Simulation summary

r2SCAN+rVV10 run on free-standing slab model of the (011) surface of polar orthorhombic Pmn2_1 HfO2 containing 5 cation layers, indices referred to a 3.4 × 5.1 × 3.8 Å cell, 1 F⁻ adsorbed on the positive surface and as many F substituting for O on the negative surface per 43 Å² cell (remark: not checked against measurements; it may have no barrier to the lower form; only metastable) finished: vacuum level difference between the polar faces (positive minus negative) = 0.41 eV
HSE06 ΔSCF run on nitrided SiO2 film on the polar 4H-SiC surfaces, Si atom (bonded to 4 C at 1.85 to 1.91 Å; 3.6 Å from the defect's centre; 5.7 Å into the 4H-SiC from the interface at the Si face (0001) of 4H-SiC) at interstitial H (charge -1; 7.1 Å into the 4H-SiC from the interface at the C face (000-1) of 4H-SiC) in a stack (remark: atoms' shifts narrowly missed their lab check; one small model of the interface; the frozen core made Si's shifts 12% too large in test molecules) finished: Si 2p binding energy minus its average over interior sites of the 4H-SiC without the defect = -0.35 eV
r2SCAN-D4//ωB97X-D3(BJ) run on gas-phase dissociation Cu(CNMe) → Cu + CNMe, CNMe: methyl isocyanide (remark: not checked against measurements) finished: bond dissociation energy (BDE) at 0 K = 1.14 eV
rev-vdW-DF2//r2SCAN+rVV10 run on clean (111) facet of Cu, reaction Hf(NMe2)4 → Hf(NMe2)3* + NMe2* (Hf(NMe2)4 = tetrakis(dimethylamido)hafnium) at a full inhibitor layer of 3-hexyne (bound by hexyne → C6H9* + ½ H2; 2.7 per nm²), less one molecule per cell,, surface cell area 1.48 nm² (remark: not checked against measurements; the inhibitors move aside, over an unknown barrier) finished: energy of the adsorbed products relative to the separated reactants = 0.70 eV
RPBE//r2SCAN+rVV10 run on H-covered Si0.75Ge0.25(001)-(2×1) under −1.0% epitaxial strain, commensurate with Si, reaction H* + H* → H2(g) (recombinative desorption) at neighbouring atoms of two dimers in one row (Si-H and Si-H), 2.36 nm² supercell (remark: r2SCAN+rVV10 missed its lab check on barriers; one random arrangement of the alloy) finished: barrier height = 2.14 eV, reverse barrier height with respect to the products in their adsorbed state = 0.00 eV, overall barrier height, largest energy difference between any state and a later, higher one, counting desorption = 2.14 eV
HSE06-D3(BJ)//r2SCAN+rVV10 run on clean 2×1 Si(001) with all top-layer sites occupied by antimony, neutral In atom on Si's site, 2.36 nm² supercell (remark: r2SCAN+rVV10 missed its lab check) finished: E_seg(9→4), site below a dimer row, negative = favourable = 0.12 eV, segregation energy to the 6th atomic layer from the 9th (negative = energetically favored) = -0.05 eV
rev-vdW-DF2 run on an adlayer of NiCp on Si-terminated NiSi2(111), 1.54 nm² cell finished: WF at 2.6 per nm² = 4.08 eV, mean net charge per adsorbate from Bader analysis, coverage 2.6 per nm² = -0.70 e, WF at 3.9 per nm² = 4.30 eV, mean net charge per adsorbate from Bader analysis, coverage 3.9 per nm² = -0.45 e
HSE06 (relaxed in HSE06) run on Cl occupying the oxygen site in underdense a-InGaZnO4 (ρ = 5.24 g cm⁻³), 4-fold O site, pre-defect distances 2.02/2.04 Å to Zn and 2.22/2.23 Å to In (remark: a learned potential made the glass; not checked against measurements; one site in one model) finished: (1+/1-) transition level below the conduction band = -0.55 eV
r2SCAN+rVV10 run on Ru(EtCp)2 adsorbed on bare TiN(100), associative (non-dissociative) adsorption at 0.86 nm⁻² finished: net Bader charge of the adsorbate = -0.08 e, change in work function on adsorption (ΔΦ) = -0.38 eV
PBEsol run on cubic W (Im-3m, cubic), substitutional Ni on the W site at the 1/2⟨111⟩ screw dislocation, slip vector 1/2⟨111⟩, line sense along ⟨111⟩, one defect per 8.2 Å of dislocation length (remark: the same calculation in r2SCAN missed its lab check) finished: Eb to the dislocation, positive if attractive = 1.09 eV
RPBE//rev-vdW-DF2 run on reaction Ru(acac)2* → Ru(CH3C(O)CC(CH3)O)(acac)* + H* on Al-terminated RuAl(100), acac: acetylacetonate (remark: the barrier may be too low, as DFT didn't follow the whole path) finished: activation energy from the adsorbed reactant = 1.91 eV
PBE0-D3(BJ)//ωB97X-D3(BJ) run on TaBr5 + SiCl4 → TaBr4Cl + SiBrCl3 (gas-phase ligand exchange) (remark: not checked against measurements) finished: enthalpy of reaction at 298 K = 4.0 kJ mol⁻¹
HSE06-D3(BJ)//r2SCAN+rVV10 run on six-coordinated surface site of GaF3(01-12), reaction Ga* + F* + Hacac(g) → Ga(acac)* + HF(g) at a top Ga atom (originally bonded to 6 F), 2.01 nm² supercell (remark: not checked against measurements) finished: energy of reaction for ligand uptake = -1.16 eV
PBEsol run on S replacing Mo at the (103)[010] STGB in C11b MoSi2, areal solute density 1/0.99 nm⁻² (remark: not checked against measurements) finished: min E_seg vs. substitutional solute in bulk MoSi2 (E_seg < 0: segregation favored) = -1.09 eV
r2SCAN+rVV10 in VASP run on α-quartz SiO2(0001) (9.7 geminal silanols per nm²) with adsorbed CH4, associative (non-dissociative) adsorption at 0.70 nm⁻² (remark: this method missed its lab check) finished: adsorbate binding energy Eb (more negative = stronger binding) = -0.16 eV
r2SCAN run on In-Ga-Zn oxide (amorphous, 4:1:1 metal atomic ratio), 12 non-hydroxyl O atoms (those within 4 Å of the defect) at interstitial H (charge -1; as a hydroxyl; nearest metals Ga at 2.5 Å, Zn at 2.7 Å, In at 2.7 Å, Zn at 3.1 Å and In at 3.2 Å) (remark: not checked against measurements; a learned potential made the glass; it may ionize in a larger cell; metals trap two of the electrons, and in HSE06 such forms are almost never as stable as charge +1; without the cell's charged background, about 0.2 eV higher per unit of positive charge) finished: mean initial-state ΔEB(O 1s) relative to the same atoms with no defect = -0.01 eV
r2SCAN+rVV10 run on RuCp2 adsorbed on Si(100)-(2×1), with one F on each dimer atom, associative (non-dissociative) adsorption at 0.85 nm⁻² (remark: not checked against measurements; the gap nearly closes, so it's sensitive to the cell and method) finished: adsorbate binding energy Eb (more negative = stronger binding) = -0.44 eV
LDA run on Sn-alloyed polar Pca2₁ ZrO2 with Sn on 25% of cation sites, at zero stress, single quasirandom Zr24Sn8O64 supercell without domain walls, tensor axes: 1 long axis, 3 along P (P = 0 in fluorite) (remark: not checked against measurements) finished: stiffness matrix element C44 = 83 GPa, stiffness matrix element C55 = 69 GPa, stiffness matrix element C66 = 117 GPa
harmonic transition-state theory on optB88-vdW//rev-vdW-DF2 run on surface reaction CH3CCCCH2_ads → CH3CCCCH_ads + H_ads on single-crystal Mo(110) (remark: the same calculation in rev-vdW-DF2 missed its lab check on barriers) finished: log10 of the forward rate coefficient in s⁻¹ at 200 °C = 8.5, log10 of the forward rate coefficient in s⁻¹ at 300 °C = 9.3, log10 of the forward rate coefficient in s⁻¹ at 400 °C = 9.8, log10 of the backward rate constant in site⁻¹ s⁻¹ at 300 °C and unit coverages = 3.1
RPBE//rev-vdW-DF2 run on Ru(PF3)2_ads on ruthenium (0001) (remark: the same calculation in rev-vdW-DF2 missed its lab check) finished: formation energy (reference phases: Ru(s), HF(g), PH3(g), H2(g)) = -2.56 eV
optB88-vdW//r2SCAN+rVV10 run on clean C54-TiSi2(001), inhibitor layer of butanethiol (bound by BuSH → C4H9S* + H*), surface cell area 1.57 nm² (remark: r2SCAN+rVV10 missed its lab check on layers' densities and losses; the slab has a lower form) finished: mean reaction energy of the molecules added between 0 and 0.6 per nm² = -2.10 eV, mean reaction energy of the molecules added between 0.6 and 1.3 per nm² = -2.16 eV, mean reaction energy of the molecules added between 1.3 and 1.9 per nm² = -2.26 eV, mean reaction energy of the molecules added between 1.9 and 2.6 per nm² = -2.02 eV, mean reaction energy of the molecules added between 2.6 and 3.2 per nm² = -1.91 eV, mean reaction energy of the molecules added between 3.2 and 3.8 per nm² = -2.03 eV
r2SCAN on a learned potential's geometries run on an extra H atom in amorphous Ta4N5, mean over cells (remark: a learned potential made the glass; too high, as those sites weren't relaxed in DFT) finished: median energy of its other sites above the most stable = 1.52 eV
r2SCAN run on In-Ga-Zn oxide (amorphous, 4:2:3 metal atomic ratio), O atom (bonded to 3 In and 1 Zn at 2.02 to 2.20 Å), no defects, quench #1 (remark: such values missed their lab check; a learned potential made the glass; the sign means little, as η is near 1) finished: ¹⁷O quadrupole coupling C_Q (eQV_zz/h) = 2.86 MHz, EFG tensor asymmetry = 0.97
LAK with a full core hole on r2SCAN geometries run on In-Ga-Zn oxide (amorphous, 2:1:1 metal atomic ratio), O atom (neighbours Ga at 2.01 Å (which has 5 O), In at 2.03 Å (4 O), In at 2.27 Å (5 O), In at 2.27 Å (5 O); 2.59 Å from the defect) at an O vacancy (charge 0; the missing O was bonded to 4 In; nearest metals In at 1.7 Å, In at 1.9 Å, In at 2.4 Å, In at 2.7 Å and In at 3.6 Å), 1 eV line broadening, absolute energy scale set by the measured peak of ZnO (remark: not checked against measurements; a learned potential made the glass) finished: cross section at the 1st of 3 maxima in the O K-edge NEXAFS spectrum = 0.75 Mb, maximum cross-section σ_max of O K-edge absorption peak 2 of 3 = 0.94 Mb, O K-edge XAS peak height (absolute cross section, 3rd of 3 peaks) = 0.70 Mb